First-principles data

GFN1-xTB (tight binding) run on CuPt-ordered Ga₀.₅Al₀.₅As, under biaxial strain of +2% in the (0001) plane, other dimensions fixed finished: energy relative to the unstrained cell = 7.758 meV/atom, mean in-plane stress, positive in tension = 2.579 GPa
PET-OMAD-S (machine-learned potential) run on In₃P₂Sb [No. 156], under biaxial strain of +2% in the (0001) plane, other dimensions fixed finished: energy relative to the unstrained cell = 8.429 meV/atom, mean in-plane stress, positive in tension = 2.291 GPa
PET-MAD-S 1.6 (machine-learned potential) run on Ba₂ZrTiO₆ [No. 123], +0.5% biaxial strain parallel to (100) finished: energy relative to the unstrained cell = 0.722 meV/atom, mean in-plane stress, positive in tension = 1.665 GPa
DFT (PBE) run on LaYTa2O8 [C2], +1.5% biaxial strain in the (001) plane finished: energy relative to the unstrained cell = 2.850 meV/atom, mean in-plane stress, positive in tension = 2.115 GPa
PBE+D3(BJ) run on HfSnS2Se2 [Pm], +1.6% biaxial strain in the (100) plane finished: energy relative to the unstrained cell = 4.199 meV/atom, mean in-plane stress, positive in tension = 1.464 GPa
SevenNet-l3i5 (machine-learned potential) run on HfSiO4 [F-43m], -2.4% biaxial strain in the (001) plane finished: energy relative to the unstrained cell = 6.395 meV/atom, mean in-plane stress, positive in tension = -1.814 GPa
rev-vdW-DF2 run on Sn4AsF4Cl [Cm], +3% biaxial strain in the (010) plane finished: energy relative to the unstrained cell = 4.305 meV/atom, mean in-plane stress, positive in tension = 1.282 GPa
MACE-MPA-0 (machine-learned potential) run on Al₃PAs₂ [No. 156], uniaxial strain ∥ [112̄0]: -1% finished: energy relative to the unstrained cell = 0.721 meV/atom, uniaxial stress, positive in tension = -1.029 GPa
r2SCAN meta-GGA run on HgZnSeTe [No. 160], -1% biaxial strain parallel to (101̄0) finished: energy relative to the unstrained cell = 1.593 meV/atom, mean in-plane stress, positive in tension = -0.838 GPa
rSCAN run on rhombohedral GeSe, under biaxial strain of +2% in the (0001) plane, other dimensions fixed (remark: doubtful: it relaxed to a cell whose proportions differ from the given one's by over 8%) finished: energy relative to the unstrained cell = 7.223 meV/atom, mean in-plane stress, positive in tension = 2.319 GPa
CHGNet 0.3.0 (machine-learned potential) run on FeAl [Pm-3m], -2% biaxial strain in the (001) plane finished: energy relative to the unstrained cell = 4.332 meV/atom, mean in-plane stress, positive in tension = -2.879 GPa
DFT (PBE) run on Hg [P6/mmm], -1.6% uniaxial strain along [0001] finished: energy relative to the unstrained cell = 0.619 meV/atom, uniaxial stress, positive in tension = -0.342 GPa